ωB97X-D3(BJ) gives the gas-phase protolysis TaCp(CO)4 + HCl → TaCl(CO)4 + CpH a 298 K reaction entropy at 1 bar of 25.9 J/(mol K) and a zero-point energy correction to the reaction enthalpy of 7.1 kJ/mol.
rev-vdW-DF2 gives the band of the O-H stretch of hydrogen-bonded OH bonded to Hf and Si (one mode per cell) at the reacting site before the step O-HfCl3* + glycol → O-HfCl2(OCH2CH2OH)* + HCl (earlier: HfCl4 binds at O-H and loses Cl as HCl) on Q³ α-cristobalite SiO2(101) surface (4.9 SiOH nm⁻²) (cell covering 1.6 square nanometres) (remark: such values missed their lab check in r2SCAN+rVV10) a harmonic frequency of 3392 cm⁻¹.